SnHgCu2SeTe3 [#8]
functional: DFT (r2SCAN)
crystallographic density D_x: 6.538 g cm⁻³
mean nearest-neighbour distance: 2.549 angstrom
a: 8.710 angstrom
unit cell dimension b: 8.725 angstrom
unit cell dimension c: 7.447 angstrom
interaxial angle β in the conventional cell: 125.4 °

SnS2 [#227]
functional: DFT (r2SCAN)
arithmetic mean of the Voigt and Reuss shear moduli: 29.85 GPa
Young's modulus (Voigt–Reuss–Hill average): 73.41 GPa
elastic stiffness coefficient c11: 72.28 GPa
elastic stiffness coefficient c12: 31.73 GPa
elastic stiffness coefficient c44: 38.69 GPa

PbAlAgO4 [#82]
functional: MACE-MPA-0 (machine-learned potential)
elastic stiffness coefficient c44: 16.16 GPa
Poisson's ratio (Voigt–Reuss–Hill average): 0.347
polycrystalline longitudinal elastic wave velocity v_l: 3.201 km s⁻¹
shear sound speed (polycrystalline): 1.549 km s⁻¹
Debye temperature from elastic wave velocities: 200.2 K

CoRuTa2 [#123]
functional: DFT (PBEsol)
average DOS within approximately ±0.4 eV of the Fermi level: 0.946 states/eV per atom
maximum site-projected spin moment: 1.137 μ_B